Computed values

1. PdNi(10-10) surface (space group R-3m), 5.4 Å thick: PBE magnetic moment per atom 0.56 μ_B/atom
2. PbGeO3 (lead metagermanate) (space group R-3c), neutral O-site vacancy (VO), 40-atom cell, μi = μi(pure element): MACE-MPA-0+D3(BJ) (machine-learned potential) formation enthalpy 3.17 eV
3. CaMgF4 (space group I41md): PET-MAD-S 1.6+D3(BJ) (machine-learned potential) mean atomic volume 13.1 Å³ per atom
4. Ag3In (space group P-6m2): PBE length of lattice vector a 3.080 Å, lattice constant c 9.487 Å
5. TaNbP2(110) surface (space group Pmm2), 8.2 Å thick: PET-OMAD-S (machine-learned potential) γ_surf 2.48 J m-2
6. SnGeSi4(11-20) surface (space group P3m1), 8.1-Å-thick slab passivated with hydrogen: HSE06@PBE calculated direct band gap 1.791 eV
7. TiO2 (space group Pnma), (010) surface, 7.5 Å film: PBE+U ionization potential 7.49 eV [experimental value: TiO2 (anatase, I41/amd): ionisation energy = 7.3 eV (valence band maximum relative to vacuum)]
8. Rb2FBr (space group P4/mbm): r2SCAN mean atomic volume 30.5 Å³ per atom
9. Bi2Se (space group I4_1/amd), substitutional P impurity at the Se site (PSe), 1 in every 8 substituted: PBEsol electronic DOS in a window of about ±0.4 eV centered on the Fermi energy 0.352 states/eV per atom
10. Sr2Ca2SiGe(100) surface (space group Pmn2_1), 9.8 Å thick: MS2 (remark: doubtful: it includes the strain energy of another functional's geometry) γ_surf 0.79 J m-2
11. LaYAlGaO6 (space group R3), neutral Y vacancy, 40-atom cell: PBE average outward relaxation of the first-neighbor shell around the defect 0.258 Å, maximum atomic displacement in the host lattice 0.289 Å
12. VCoSi(010) surface (space group Pnma), 8.8 Å thick: MACE-MPA-0 (machine-learned potential) γ_surf 2.71 J m-2
13. KBiS2 (potassium bismuth sulfide) (space group R-3m), (11-20) facet, 8.2 Å thick: r2SCAN ionization potential 4.55 eV
14. InN (indium(III) nitride) (space group F-43m), (110) facet, 7.1 Å thick: PBE electron affinity χ 4.65 eV [experimental value: InN (P63mc): electron affinity = 5.8 eV (approximate)]
15. HfZrO4 (HZO) (space group Pban), substitutional Y impurity at the Zr site (YZr), 1 in every 4 substituted: PBEsol cell spin magnetic moment 0.972 μ_B, largest local magnetic moment (spin contribution) 0.082 μ_B
16. Hf2Zr2NbC3N2 (space group Imm2): r2SCAN average bond length from Zr to its 6 closest atoms 2.297 Å
17. TiGeSi(110) surface (space group F222), 6.3 Å thick: LDA electronic DOS in a window of about ±0.2 eV centered on the Fermi energy 0.483 states/eV per atom
18. trigonal LN, neutral Nb-on-Li antisite (NbLi), 40-atom cell, μi = μi(pure element): r2SCAN formation enthalpy 2.45 eV
19. YSc2N3 (space group Pmmm): LDA (remark: doubtful: it includes the strain energy of another functional's geometry) formation enthalpy -2.23 eV/atom
20. NaFeO2 (space group R-3m), (11-20) surface, 4.3 Å film: RPBE electron affinity χ 2.98 eV
21. CoSn2 (cobalt distannide) (space group I4/mcm): PBE length of lattice vector a 6.377 Å, lattice constant c 5.485 Å, mass density 8.824 g/cm^3, avg. NN distance rNN 2.744 Å, minimum interatomic distance 2.743 Å [experimental value: a = 6.361, c = 5.452 Å (C16 (CuAl2 type), X-ray diffraction)]
22. Sn2SiGe3 (space group P3m1), substitutional Al impurity at the Sn site (AlSn) (next to 3 Ge and 1 Sn), 1 in every 12 substituted: r2SCAN ΔE_sub -0.58 eV
23. HfTiSi2 (space group P21/m): PBE electronic DOS in a window of about ±0.2 eV centered on the Fermi energy 0.262 states/eV per atom
24. HfTi3Si8 (space group C222), substitutional Ga impurity at the Si site (GaSi) (site 1 of 3), 1 in every 16 substituted: PBEsol ΔE_sub 0.63 eV
25. PbSnBr4 (space group C2/m), sheet, 1 layer: HSE06@PBE calculated direct band gap 3.487 eV
26. ZrGeO4 (zirconium germanate) (space group C2/m), (100) facet, 11.2 Å thick: HSE06@PBE ionization potential 8.10 eV
27. Heusler MnCo2Si (space group Fm-3m): revPBE magnetic moment per atom 1.25 μ_B/atom [experimental value: saturation moment per atom = 1.25 μB (L2_1 Heusler)]
28. Pb3Ge8Si3 (space group Cm): PBE average bond length from Pb to its 4 closest atoms 2.818 Å
29. CsRbPdBr3Cl3 (space group C2): r2SCAN mean atomic volume 31.2 Å³ per atom
30. In2SeS (space group P3m1), two-dimensional crystal, 1 ML: PBE+D3(BJ) (remark: doubtful) electron affinity χ 4.54 eV
31. TiNbCN (space group P4/mmm): PBEsol length of lattice vector a 3.077 Å, lattice constant c 4.320 Å
32. tolbachite (cupric chloride), two-dimensional crystal, 4 layers thick: PBE+D3(BJ) cleaving energy 0.22 J m-2